First-principles data

In$_3$GaP$_2$Sb$_2$ in R3m, rhombohedral
functional: HSE
stiffness matrix element C44: 26.72 GPa
polycrystalline Poisson's ratio ν (Hill average): 0.269
empirical Vickers hardness estimate: 4.684 GPa
aggregate compressional wave velocity V$_P$: 4.343 km s⁻¹
polycrystalline transverse sound velocity: 2.440 km s⁻¹
θ$_D$^el: 264.1 K

Na$_3$AgCl$_3$Br in Pm-3m, cubic
functional: r²SCAN+D3(BJ)-ATM
E$_f$: -1.72 eV/atom

Ti$_3$Cu$_3$SiGe$_2$ in P-62m, hexagonal
functional: GGA-PBEsol
remark: without LO-TO splitting
highest Γ-point phonon frequency: 390 cm^-1

In$_2$GaN$_3$ in P-3m1, trigonal, +0.75% uniaxial strain along [0001]
functional: HSE
theoretical E$_g$: 1.45 eV